DFT results

Formula; Case; Theory; Remark; Result
dissociation step Al(CH3)3(ad) → Al(CH3)2(ad) + CH3(ad) on Al/Ni-terminated NiAl(110) precovered with 22.4 × 10¹⁴ Ni atoms/cm²; slab cell with a surface area of 0.94 nm²; r²SCAN+rVV10//rev-vdW-DF2; "this method puts whole depositions too far uphill; the surface itself rearranges; may include the slab's own magnetism; the program warned about an electronic state; the layer rearranges into a higher form than its reference, and a lower one may exist; an adsorbed state may be short-lived; the layer rearranges into a lower form than its reference"; ΔE of reaction with adsorbates at infinite separation -0.22 eV
amorphous oxide with a metal composition of In:Ga:Zn = 2:1:3; mean spectrum of 8 random O atoms, undefected host, quenched structure no. 2, broadening width 1 eV, energies corrected to reproduce the experimental peak in ZnO; r²SCAN with half a core hole; "such values missed their lab check; a learned potential made the glass"; "O K-edge absorption onset at a cross section of 0.25 Mb 531.85 eV; spectral centroid Ec of the oxygen K-edge absorption in the range 528 to 548 eV 538.65 eV; photon energy of the 1st of 2 absorption maxima at the oxygen K edge 534.9 eV; photon energy of O K-edge absorption peak 2 of 2 537.9 eV"